Within rev-vdW-DF2, RhCl adsorbed on Rh(211) with an P precoverage of 3.7 nm⁻² (cell cross-section 1.07 nm^2) (remark: this method missed its lab check on clean surfaces) is found to have a formation energy (against Rh(s), HCl(g) and H2(g)) of -0.80 eV and a change in adsorption energy from the clean surface (positive if weaker) of 0.37 eV.
Within RPBE//rev-vdW-DF2, CHCCC on the Sc/Si-terminated ScSi(010) surface (c < a < b setting) (remark: the same calculation in rev-vdW-DF2 missed its lab check) is found to have a formation energy (against CH4(g) and H2(g)) of 7.25 eV.
Al(N(CH3)2) adsorbed on Al/Rh-terminated RhAl(110) precovered with 5.9 P per nm² (cell cross-section 1.01 nm^2) was studied in rev-vdW-DF2 (remark: this method missed its lab check on clean surfaces; the surface itself rearranges), where its formation energy (against Al(s), CH4(g), NH3(g) and H2(g)) equals -0.49 eV and its change in adsorption energy from the clean surface (positive if weaker) equals -0.44 eV.
Within HISS, interstitial H near the interface of SiO2 on Si(111) (3.4 Å into the amorphous SiO2 from interface 1, bonded to 1 O at charge +1, bonded to 1 Si at charge -1, Fermi level at the VBM of Si, against H2 molecules) (remark: one site in one model; its rebonding leaves an atom further out short of a bond; the H stays a proton, with its electrons on the stack's own atoms; not checked against measurements) is found to have a formation energy (charge 0) of 2.07 eV.
Within r²SCAN, oxygen vacancy near the interface of (110)-oriented In<sub>0.5</sub>Ga<sub>0.5</sub>As with Al<sub>2</sub>O<sub>3</sub> (0.8 Å into the amorphous Al2O3 from interface 2, the lower (110) face of In0.5Ga0.5As against Al2O3, at a site bonded to 2 Al + 1 Ga, Fermi level at the VBM of In0.5Ga0.5As, against O2 molecules) (remark: one site in one model; includes a wider rearrangement of the stack; not checked against measurements) is found to have a formation energy (charge 0) of 6.02 eV and a formation energy (charge -1) of 6.46 eV.
cyclo[CH<sub>2</sub>CH<sub>2</sub>CH<sub>2</sub>CH<sub>2</sub>CH<sub>2</sub>CH<sub>2</sub>CH<sub>2</sub>CH]* on Pt(111) was studied in rev-vdW-DF2 (remark: this method missed its lab check), where its formation energy (against CH4(g) and H2(g)) equals 5.02 eV.
Within HSE06, interstitial H in amorphous In-Ti oxide (In:Ti = 5:1) (mean over 10 sites with 3 In around the hydroxyl's O, Fermi level at the conduction band minimum, against ½H2) (remark: a learned potential made the glass; not checked against measurements; single trapped electrons weren't searched, and may be lower in hybrids) is found to have a formation energy (charge +1) of -0.72 eV.
interstitial O near the Si(001)/HfO<sub>2</sub> interface (6.5 Å into the amorphous HfO2 from interface 1, the upper (001) face of Si against HfO2, bonded to 3 Hf + 1 O at charge 0, bonded to 3 Hf at charge -2, Fermi level at the VBM of Si, against O2 molecules) was studied in HISS (remark: one site in one model; includes a wider rearrangement of the stack; its depth differs with its charge; not checked against measurements), where its formation energy (charge -2) equals -0.53 eV.
interstitial O near the interface of HfO<sub>2</sub>/SiO<sub>2</sub> on Si(001) (0.9 Å into the amorphous HfO2 from interface 2, the first interface of SiO2 with HfO2, bonded to 1 Hf + 1 O + 1 Si at charge 0, bonded to 1 Hf + 2 Si at charge -2, Fermi level at the VBM of Si, against O2 molecules) was studied in HSE06 (remark: one site in one model; includes a wider rearrangement of the stack; not converged with the cell's size; not checked against measurements), where its formation energy (charge 0) equals 1.00 eV.
interstitial O in amorphous In-Ga-Zn oxide (In:Ga:Zn = 1:3:2) (at a site where it rests at charge 0 as a peroxide ion, with O bonded to Ga at 1.92 Å, Zn at 2.12 Å, and O bonded to Ga at 1.89 Å, Zn at 2.00 Å, Fermi level at the conduction band minimum, against ½O2) was studied in r²SCAN (remark: a learned potential made the glass; not checked against measurements, and a related check on crystals missed; one site in one model; includes a lasting rearrangement of the glass), where its formation energy (charge -2) equals -1.17 eV.
near-interfacial H_i defect in an a-La<sub>2</sub>O<sub>3</sub>/a-HfO<sub>2</sub> stack (6.3 Å from interface 2 in a-La<sub>2</sub>O<sub>3</sub>, bonded to 1 O for q = +1 and to 4 La for q = -1, E<sub>F</sub> at the VBM of a-La<sub>2</sub>O<sub>3</sub>, relative to H<sub>2</sub> molecules) was studied in HSE06 (remark: one site in one model; its depth differs with its charge; not checked against measurements), where its formation energy (charge -1) equals 3.03 eV.
Ti(CH2)Cl3 adsorbed on Si/Ti-terminated C54-TiSi2(131) (axes a < b < c) was studied in optB88-vdW//rev-vdW-DF2 (remark: the same calculation in rev-vdW-DF2 missed its lab check; some starts fell apart, so it may be short-lived), where its formation energy (against Ti(s), CH4(g), HCl(g) and H2(g)) equals -6.30 eV.